Crystal, Symmetry, Case, Method, Result
Ca2Au3Zn6, P31m, -, r²SCAN, lattice constant a 7.714 Å; lattice constant c 4.107 Å
SnCd₁₈Se₁₇, R3m, -, r²SCAN, lattice constant a 13.07 Å; lattice constant c 21.36 Å
FeCaC, P4/nmm, -, r²SCAN, lattice constant a 3.442 Å; lattice constant c 8.082 Å; density 3.744 g/cm³; mean distance to the nearest neighbour 2.233 Å; shortest distance between two atoms 1.915 Å
ordered In₀.₈₇₅Al₀.₁₂₅P, Fmm2, "Te_{P} center (site 4 of 4), x_Te = 6.25%", r²SCAN, lattice constant a 8.361 Å; lattice constant b 16.72 Å; lattice constant c 11.80 Å; mean distance from the doped site to its 4 nearest neighbours 2.834 Å; change in volume per atom 3.038 %
C15 Cr₂Nb, Fd3̄m, "Sb_{Nb} center, 1-in-8 replacement", r²SCAN, lattice constant a 6.910 Å; mean distance from the doped site to its 16 nearest neighbours 2.889 Å; change in volume per atom -0.145 %
CuCo₈, I4/mmm, -, r²SCAN, lattice constant a 7.433 Å; lattice constant c 3.545 Å; density 9.073 g/cm³; mean distance to the nearest neighbour 2.457 Å; shortest distance between two atoms 2.444 Å
CrMo₂TaN₂, P4mm, "C_{N} center (next to 4 Cr, 1 Mo and 1 Ta), 1-in-8 replacement", r²SCAN, lattice constant a 3.066 Å; lattice constant c 7.605 Å; mean distance from the doped site to its 6 nearest neighbours 2.139 Å; change in volume per atom 0.310 %
AlTiSr₂O₆, Fm3̄m, "Ba_{Sr} center, 1-in-8 replacement", r²SCAN, lattice constant a 7.730 Å; mean distance from the doped site to its 12 nearest neighbours 2.773 Å; change in volume per atom 1.072 %